{"formula": "Rb2SiTe3", "sg": "C2/m", "xc": "r2SCAN+rVV10", "crystal density [g/cm³]": 4.01, "energy above the convex hull of competing phases [meV/atom]": 10, "cohesive energy of the solid [eV atom⁻¹]": 3.12}
{"formula": "Co8Ir15Zn9", "sg": "P3m1", "xc": "DFT-r2SCAN", "crystal density [g/cm³]": 15.38, "energy above the convex hull of competing phases [meV/atom]": 46, "total density of states (TDOS) at EF [per eV per atom]": 0.56}